1. SrGeP2O8 (C2/c), neutral P interstitial, 48-atom cell, from the pure elements: HSE06 hybrid DFT ΔEf 4.3 eV
2. Hf2SnS4Se2 (P3m1), Sn_Hf^0 (next to 3 S and 3 Se), 36-atom cell, chemical potentials of the pure elements: DFT-LDA (remark: doubtful: it includes the strain energy of another functional's geometry) ΔEf 3.7 eV
3. MgAg2TeSe4 (Imma), Se_Ag^0 (site 1 of 2), 32-atom cell, chemical potentials of the pure elements: HSE06 hybrid DFT (remark: doubtful: it includes the strain energy of another functional's geometry) ΔEf 0.7 eV
4. IrPt2Al3 (I4/mmm), v_Al^0 (next to 4 Al, 2 Ir and 6 Pt), 24-atom cell, chemical potentials of the pure elements: HSE06 hybrid DFT (remark: doubtful: it includes the strain energy of another functional's geometry) ΔEf 1.9 eV
5. Hf3TaSe8 (P-3m1), O_i^0, 36-atom cell, chemical potentials of the pure elements: r2SCAN+D3(BJ) (remark: doubtful) ΔEf -1.5 eV
6. HfPt4S2Se8 (P-3m1), neutral Li interstitial, 45-atom cell, from the pure elements: optB88-vdW (remark: doubtful: it includes the strain energy of another functional's geometry) ΔEf -1.4 eV
7. Co2Ni3Cu (P-3m1), v_Ni^0, 36-atom cell, chemical potentials of the pure elements: BEEF-vdW (remark: doubtful: it includes the strain energy of another functional's geometry) ΔEf 1.3 eV
8. Sc6Sn2O (P-3m1), Sn_Sc^0, 27-atom cell, chemical potentials of the pure elements: r2SCAN meta-GGA ΔEf 0.7 eV